Calculated properties

S on N's site next to a vacancy of Ga in wurtzite GaN (P63mc) (charge -1, spin 1/2, about C1 symmetry, nucleus: N with 4 Ga at 1.95 to 1.96 Å, 2.97 Å from the atom with the most spin) was studied in r2SCAN on HSE06 geometries (remark: in a test radical the isotropic part was over 25% off the all-electron value), where its ¹⁴N isotropic hyperfine coupling constant equals 6.00 MHz and its nitrogen-14 anisotropic hyperfine parameter (A∥ − a)/2 equals 2.30 MHz.

Within LDA, polar orthorhombic (Pca21) HfO2 with Ho on 6.25% of the cation sites and compensating vacancies on 1.56% of the O sites (stress-free, one quasi-random Hf30Ho2O63 cell) (remark: not checked against measurements) is found to have a Hill bulk modulus, BH of 230 GPa and a VRH shear modulus of 110 GPa.

layered hexagonal (held flat) AlN with Ca on 8.33% of the cation sites and Ti on 8.33% of the cation sites (clamped to the wurtzite phase's (0001) plane at +1% biaxial strain, one quasi-random Al40Ca4Ti4N48 cell) was studied in r2SCAN+rVV10, where its volume per cation site equals 19.75 Å^3, its c-to-a ratio equals 1.377 and its average biaxial film stress σf (compressive negative) equals -23.3 GPa.

Within LAK on r2SCAN geometries, an O atom (bonded to 2 In and 1 Ga; 3.79 Å from the defect) at an O vacancy (charge +2; the missing O was bonded to 3 In and 1 Ga; nearest metals Ga at 2.3 Å, In at 2.3 Å, In at 2.4 Å, In at 2.7 Å and Ga at 2.9 Å) in amorphous indium-gallium oxide (1:2 In:Ga) (remark: such values missed their lab check; a learned potential made the glass) is found to have a ¹⁷O quadrupolar coupling constant C_Q of 4.57 MHz.

Within a mean-field microkinetic model on RPBE//rev-vdW-DF2 (worse than guessing on published processes), thermal ALD of Ir on Ir(100) from IrCp(CO)2, then HCOOH (doses: 10 Pa for 2 s then 100 Pa for 10 s, with 5 s purges) (remark: this model missed its lab check; the precursor already loosens a ligand as it lands; the model has no sink for the precursor's carbon, so any that stays limits growth; no growth of Ir, with solid C favoured; that may be false, as this functional puts deposition too far uphill; not yet steady) is found to have a net GPC (Ir, 300 °C) of 0.00 atoms/nm².

Within r2SCAN+rVV10//rev-vdW-DF2, the reaction RuCl2* → RuCl* + Cl* on Al/Ru-terminated RuAl(110) (remark: this method puts whole depositions too far uphill; the slab's lower magnetic state isn't used) is found to have a surface reaction energy ΔE, each adsorbate in its own cell of -0.23 eV.

Within r2SCAN, the Bi-Ga pair (Bi_{Ge}–Ga_{Ge}) in Ge (at the measured lattice, charge 0, atom: Ga with 3 Ge at 2.40 Å and 1 Bi at 2.68 Å, part of the defect) is found to have a ground-state Bader charge of Ga of 0.32 e.

Within r2SCAN+rVV10, a surface O atom (bonded to 2 Cu, and to Si of the adsorbate; level with the adsorbate-free surface's top heavy atom) beside reacted SiH2(NEt2)2 (split into C8H21N2Si (on Cu and O) and H (on Cu)) on clean (111) surface of Cu₂O (adsorbate coverage of 0.81 per nm²) (remark: another termination may be more stable; the surface is metastable, as it has a lower form; includes a rearrangement of the slab; other products may be lower) is found to have an O-Cu bond length (min) of 1.85 Å, a longest O-Cu bond distance of 2.02 Å and a surface–adsorbate O–Si bond length of 1.62 Å.

interstitial O close to the a-Al₂O₃/(-201)-oriented β-Ga₂O₃ interface (4.2 Å into the β-Ga2O3 from interface 1, bonded to 2 O at charge +2, bonded to 3 Ga at charge -2, Fermi level at the VBM of β-Ga2O3, against O2 molecules) was studied in r2SCAN (remark: one site in one model; not checked against measurements), where its formation energy of the defect with charge q = 0 equals 2.20 eV and its formation energy of the defect with charge q = -1 equals 4.53 eV.

Within harmonic transition-state theory on optB88-vdW//rev-vdW-DF2, the reaction SiH3Cl* → SiH2Cl* + H* on Si-terminated CoSi2(111) precovered with 1.3 iPr-amd per nm² (1.49 nm² cell, iPr-amd: N,N'-diisopropylacetamidinate) (remark: the same calculation in rev-vdW-DF2 missed its lab check on clean surfaces' barriers; any barrier to entering the layer is left out; DFT didn't follow the whole path) is found to have a log10 of the probability of reaction per impinging gas molecule at 300 °C, provided the layer does not block it of -5.6.

the reaction HCN* → CH* + N* on Al-terminated D023-ZrAl₃(110) was studied in optB88-vdW//rev-vdW-DF2 (remark: not checked against measurements), where its surface reaction energy ΔE, each adsorbate in its own cell equals -0.99 eV.

One impact of a neutral 50 eV Ar atom on rearranged amorphous Si₃N₄ with NH₂ and NH groups (incident 55° off normal, on a line 1.34 Å from H 2.4 Å below the top and 1.36 Å from N 3.0 Å below the top, slab at 0 K, depth measured down from the highest host atom, negative above it) was studied in r2SCAN molecular dynamics (remark: one trajectory, not a mean; a learned potential made the glass), where its potential energy change at 26.6 fs equals 7.50 eV, its potential energy change at 31.4 fs equals 6.76 eV, its potential energy change at 43.6 fs equals 22.42 eV, its potential energy change at 48.8 fs equals 21.02 eV, its potential energy change at 83.6 fs equals 22.85 eV and its potential energy change at 117.3 fs equals 19.92 eV.

Within r2SCAN+rVV10, an isolated Pd adatom on clean m-ZrO₂(-111) is found to have a shortest adatom–O bond length at the global-minimum site of 2.25 Å, a vertical adatom height in the most favourable adsorption site, referenced to the clean surface's outermost atom of 0.59 Å, a Bader charge at the most stable site of 0.08 e and an abs(ms) of the adatom from Hirshfeld partitioning, lowest-energy adsorption site of 0.00 μB.

A Ga atom (with a share of the trapped electrons; neighbours O at 1.82, 1.88 and 1.93 Å; nearest metal Ga at 2.43 Å; 1.99 Å from the defect) at an O vacancy holding one H (charge -1; as H on metal; the missing O was bonded to 3 Ga; nearest metals Ga at 1.9 Å, Ga at 1.9 Å, Ga at 2.0 Å, Ga at 2.6 Å and Ga at 3.2 Å) in amorphous Ga₂O₃ was studied in HSE06 ΔSCF on r2SCAN geometries (remark: not checked against measurements; a learned potential made the glass; metals trap two of the electrons; without the cell's charged background, about 0.2 eV higher per unit of positive charge), where its ΔEB(Ga 2p) with respect to the pristine-film Ga average equals -0.81 eV.

Within LDA, Sr₄Ti₃O₁₀:Sn (Ruddlesden-Popper structure, 2 Sn in place of Ti per 2 f.u.) (minimum-energy arrangement found, unstressed, SG P21/c, Ruddlesden-Popper parent axes a ≤ b, single domain, T = 0 K, fixed strain) (remark: the same calculation in r2SCAN+rVV10 missed its lab check; the Ruddlesden-Popper cell can't hold tilts that may lower it; functionals give different space groups) is found to have a min. principal dielectric constant (static) of 20.8, an intermediate principal component of the diagonalized static dielectric tensor of 93.5 and a largest principal zero-frequency dielectric constant of 100.

The reaction Si-O + H2S → Si-SH + H-O of one molecule with one Si-O bond in a-La₂Si₂O₇ (transition structure for scission of a representative 1.66 Å bond in a 118° Si–O–Si bridge, target Si bound to 4 O, departing O to 2 Si) was studied in r2SCAN+rVV10 (remark: a learned potential made the glass; other bonds change too; the highest of 2 saddles; a higher saddle may lie on the way), where its d(Si–O) between the attacked and leaving atoms equals 2.41 Å, its distance from the molecule-derived S to the attacked Si site equals 2.19 Å, its distance d(S–H) between the molecule's S and the H being transferred equals 2.74 Å and its d(O_leaving–H_transferred) equals 0.99 Å.

Within HSE06-D3(BJ)//r2SCAN+rVV10, the etch step *PH2 + *PH → *P + PH3(g) (PH3 forming from PH2 and a neighbouring PH; once the site has reacted with 3 HBr) on bare GaP(110) slab (in-plane cell area of 1.25 nm²) (remark: not checked against measurements; other bonds change too; the initial surface may have a lower form) is found to have a reaction energy (to the separated products, at the best site found) of 0.99 eV.

Within rev-vdW-DF2, the band of the Si-O stretch of O bonded to Hf and Si (mixed with the Hf-O stretch of O bonded to Hf and Si; one mode per cell) at the reacting site after the step O-HfCl3* + H2O2 → O-HfCl2(OOH)* + HCl (earlier: HfCl4 binds at O-H and loses Cl as HCl) on low-cristobalite SiO₂(101) (single-silanol coverage: 4.9 nm⁻²) (simulation cell of 1.6 nm²) (remark: the product may have lower forms) is found to have an average length of the stretching bonds of 1.632 Å.

A surface Ru atom (bonded to 9 Ru, and to 2 C of the adsorbate; 0.1 Å above the adsorbate-free surface's top heavy atom) beside intact adsorbed Ru(acac)3 on bare Ru(0001) (coverage 0.63 per nm²) was studied in PBEsol ΔSCF on r2SCAN+rVV10 geometries (remark: its lab check passed, but had no case like this; partly dissociated, with a bond stretched by over 18%), where its Ru 3d5/2 core-level binding energy relative to EF (calibrated against one experimental peak) equals 279.68 eV and its ΔBE(Ru 3d5/2) vs. the substrate peak equals -0.31 eV.

Within LAK on r2SCAN geometries, a Zn atom (bonded to 4 O and 1 H; to 4 O without the defect; 1.85 Å from the defect) at an O vacancy holding two H (charge 0; as two H on metals; the missing O was bonded to 1 Ga and 2 Zn; nearest metals Ga at 1.9 Å, Zn at 1.9 Å, Zn at 2.1 Å, Zn at 3.1 Å and Ga at 3.3 Å) in amorphous mixed oxide of indium, gallium and zinc in the atomic proportions 1:1:2 (remark: such values missed their lab check; a learned potential made the glass) is found to have a zinc-67 quadrupolar coupling C_Q of 12.2 MHz.

Within binary-encounter-Bethe (BEB) theory on G0W0 levels//ωB97X-D3(BJ), gaseous Sc(NH2)2 (name: diamidoscandium) (remark: not checked against measurements) is found to have a total electron-impact ionization cross section Q_ion(50 eV) of 10.5 Å², a total electron-impact ionization cross section Q_ion(70 eV) of 10.8 Å², a total electron-impact ionization cross section Q_ion(100 eV) of 10.4 Å², a total electron-impact ionization cross section Q_ion(200 eV) of 8.18 Å², a total electron-impact ionization cross section Q_ion(500 eV) of 4.79 Å² and a total electron-impact ionization cross section Q_ion(1000 eV) of 2.90 Å².

The reaction Cu(SMe2)2* + Cl* → Cu vacancy + CuCl(SMe2)2(g) at a top Cu atom (originally bonded to 3 Cl) on CuCl (110) surface (cell area 1.60 nm²) was studied in RPBE//r2SCAN+rVV10 (remark: not checked against measurements; the whole slab distorted, so it may not be the real surface), where its etch product desorption energy equals 0.08 eV.

an O vacancy with added NH near the interface of monoclinic HfO2(001) on amorphous SiO2 (0.7 Å into the monoclinic HfO2 from interface 1) was studied in HSE06 (remark: one site in one model), where its spin-only total magnetic moment of the supercell, charge state -1 equals 1 μB and its largest atomic Hirshfeld spin population, on Si, charge state -1 equals 0.69 μB.

Interstitial Si (Siᵢ) in 3C-SiC (3C polytype, charge +2, spin 1, about C3v symmetry, nucleus: C with 4 Si at 1.87 to 1.91 Å, 4.74 Å from the atom with the most spin, mean of 6 alike) was studied in HSE06 (remark: the ground state is unsure; the cell is far too small for this state), where its smallest-magnitude principal component of the carbon-13 HFC tensor equals 9.09 MHz, its principal ¹³C hyperfine coupling constant of intermediate magnitude equals 9.12 MHz, its largest-magnitude principal value of the ¹³C hyperfine tensor equals 9.26 MHz and its core spin-polarisation contribution to the ¹³C Fermi contact term equals 0.47 MHz.

Within ωB97M-V/SMD//B3LYP-D4, the second intermediate in the aqueous cleavage of the Si-N bond of Si(NHSiH₃)(OH)₂-NHSiH₃ (a cluster model of silicon nitride) by acid hydrolysis with H₃O⁺ (3 further explicit waters, etchant at 1 mol/L, associative path; at this point: adduct) is found to have a WBI of the Si–N bond to the leaving group of 0.40 and an intrinsic atomic orbital (IAO) charge of the departing nitrogen of -0.93 e.

Within HSE06, the tetragonal polymorph of HfO₂ (P42/nmc) with 3.12% of its cation sites taken by Ba and 3.12% by Mo (fully relaxed Hf₃₀BaMoO₆₄ supercell, one special quasi-random structure) (remark: not checked against measurements; the tetragonal cell is distorted, and is tetragonal only on average) is found to have a calculated energy band gap (counting any defect levels) of 3.82 eV.

Within HSE06+rVV10 on r2SCAN+rVV10 geometries, one In atom on free-standing pristine monolayer 1H-MoS2, at 4% biaxial tension (where it lands, in a periodic sheet of 81 atoms) (remark: the spin state depends on the k-mesh) is found to have a HOMO level, with the atom-side vacuum level as zero of -4.85 eV and a lowest unoccupied eigenvalue aligned to the electrostatic vacuum potential on the atom's side of -4.51 eV.

Within PBEsol on HSE06 geometries, a S substitutional on O (S_{O}) in ZnO (charge +1, spin 1/2, about C1 symmetry, nucleus: S with 4 Zn at 2.26 to 2.28 Å, part of the defect and with the most spin) (remark: this charge is never the stable one; not fully relaxed; probably depends on the cell's size; sensitive to the k-mesh) is found to have a CQ(³³S) of -4.53 MHz and a spin-up minus spin-down electron count in the atom's Voronoi cell of 0.089 electrons.

Within RPBE on r2SCAN geometries, Ta-for-Pd substitution in amorphous Pd₈₀Si₂₀ (sample mean, one value per site) (remark: not checked against measurements; a learned potential made the glass; sites were chosen for an easy hop of the host's atom) is found to have a vacancy exchange barrier with a neighboring Pd vacancy of 0.46 eV.

A Cl atom (bonded to Mg of the surface) of the adsorbed product of the step TiCl4 → TiCl3* + Cl* on clean (100) surface of MgO (adsorbate coverage of 0.71 per nm²) was studied in PBEsol ΔSCF on r2SCAN+rVV10 geometries (remark: its lab check passed, but had no case like this; the product may have lower forms), where its Cl 2p3/2 binding energy (referenced to the vacuum level of the adsorbate-free surface, calibrated to one measured line) equals 200.99 eV.

An O atom (bonded to 2 In and 2 Ga; 3.25 Å from the defect) at interstitial H (charge +1; as a hydroxyl; nearest metals Ga at 2.3 Å, Ga at 2.5 Å, In at 2.7 Å, In at 2.8 Å and Ga at 3.3 Å) in amorphous In-Ga oxide (In:Ga = 1:1) was studied in r2SCAN (remark: such values missed their lab check; a learned potential made the glass; includes a lasting rearrangement of the glass), where its ¹⁷O quadrupolar coupling constant C_Q equals 2.34 MHz and its asymmetry parameter of the nuclear quadrupole interaction equals 0.68.

the (112)[1-10] symmetric tilt grain boundary in C11b WSi2 (elongated normal to the grain boundary at 0 K with transverse dimensions constrained, 42-site bicrystal of least width 4.5 Å, boundaries separated by 14 Å, 450 eV plane-wave cutoff, strain based on the clean bicrystal's length, positive values tensile) was studied in r2SCAN, where its axial stress at an applied strain of 0% equals 0.0 GPa, its axial stress at an applied strain of 3% equals 11.5 GPa, its axial stress at an applied strain of 6% equals 19.5 GPa, its axial stress at an applied strain of 9% equals 23.6 GPa, its axial stress at an applied strain of 9.75% equals 22.8 GPa and its axial stress at an applied strain of 10.5% equals 22.3 GPa.